Calculated properties

Crystal & System & Method & Remark & Result \\
\hline
interstitial H in amorphous In-Ga-Zn oxide (In:Ga:Zn = 1:1:2) & 162-atom sample no. 6 & DFT-HSE06 & a learned potential made the glass; the activation energy is too high, to judge by measurements & long-range migration barrier from the lowest-energy site, charge state +1 1.33 eV \\
first transition state in the aqueous cleavage of the Sn-N bond of Sn(OH)3-NHSn(OH)3 (a cluster model of the oxidised surface of a nitride of Sn) by F⁻ & 3 further explicit waters, etchant at 1 mol/L, a path on which the metal first binds the new group; at this point: Sn-F forms & ωB97M-V/SMD//B3LYP-D4 & - & Wiberg bond index of the Sn–N bond to the leaving group 0.47; central Sn atomic charge (IAO) 1.92 e; IAO charge on the leaving N -0.95 e; WBI of the forming Sn–F bond 0.10 \\